Simulation summary

Al4PtNi5 (R-3m, No. 166), spin-paired calculation / DFT (r2SCAN) / formation energy from the elements: -0.61 eV atom⁻¹
Ta2HfThC4 (P63/mmc, No. 194), spin-paired calculation / DFT (r2SCAN) / formation energy from the elements: -0.71 eV atom⁻¹
Au2RbCs (Fm-3m, No. 225) / r²SCAN+rVV10 / formation energy from the elements: -0.27 eV atom⁻¹
Re2WB6 (Cmcm, No. 63) / DFT (r2SCAN) / formation energy from the elements: -0.42 eV atom⁻¹
CoU (Pmma, No. 51) / DFT (r2SCAN) / formation energy from the elements: -0.08 eV atom⁻¹
hexagonal WC (P-6m2, No. 187) / r²SCAN+rVV10 / formation energy from the elements: -0.21 eV atom⁻¹; vs lab value: formation enthalpy = -9.67 kcal/mol, or -0.21 eV/atom (α, 298.15 K)
tetragonal scheelite VBiO4 / r²SCAN+U+rVV10 / formation energy from the elements: -2.05 eV atom⁻¹
MgF2 (I4/m) / DFT (r2SCAN) / formation energy from the elements: -3.77 eV atom⁻¹; vs lab value: MgF2 (P42/mnm): formation enthalpy = -1127.7 kJ/mol, or -3.8959 eV/atom (298 K)